DFT results

crystal; space group; case; functional; remark; result
polar Pca2₁ Hf0.5Zr0.5O2 containing Yb on 12.5% of cation sites together with compensating O-site vacancies on 3.12% of O sites; -; stress-free, one quasi-random Hf14Zr14Yb4O62 cell; r²SCAN+rVV10; -; "volume per cation 34.01 Å³; average polar anion displacement relative to the fluorite structure 0.235 Å"
Rh(111) under a methylated silica monolayer that faces it with 4 hydroxyl groups per Si8O12 cell; -; a model of a low-k dielectric; r²SCAN+rVV10; an idealized interface; "minimum Rh–H interatomic distance 2.35 Å; minimum Rh–O interatomic distance 2.27 Å; minimum Rh–Si interatomic distance 3.69 Å; work function including the monolayer's own dipole 3.47 eV; Bader charge of the monolayer per cell -0.13 e"
the reaction Al(C2H5)3Br* → Al(C2H5)3* + Br* on Al-terminated Al3Ti(110); -; -; harmonic transition-state theory on RPBE//rev-vdW-DF2; a reactant or product has no intact minimum; "log10 of the forward rate constant in s⁻¹ at 200 °C 9.4; log10 of the forward rate constant in s⁻¹ at 300 °C 10.1; log10 of the forward rate constant in s⁻¹ at 400 °C 10.5"
diamond cubic Si; Fd-3m; Sb on Si's site next to a vacancy of Si, charge -2, spin 1/2, about D3d symmetry, nucleus: Si with 3 Si at 2.34 to 2.39 Å and 1 Sb at 2.82 Å, with the most spin, mean of 6 alike; PBEsol on HSE06 geometries; "probably depends on the cell's size; sensitive to the k-mesh"; atomic spin population (Voronoi partitioning) 0.052 electrons